Calculations on the Mg–Y complex (Mg_Al–Y_Al) in corundum (Al2O3) (charge 0, spin 1/2, about C1 symmetry, nucleus: O with 2 Al at 1.85 to 1.92 Å, 1 Mg at 2.00 Å and 1 Y at 2.11 Å, 2.22 Å from the atom with the most spin) with DD-PBE0 on HSE06 geometries yield a ¹⁷O A_iso of -65.4 MHz, a ¹⁷O dipolar hyperfine coupling T (A∥ = a_iso + 2T) of -46.8 MHz, a ¹⁷O C_Q of -4.64 MHz and a spin density integrated over the atom's Voronoi cell of 0.275 electrons.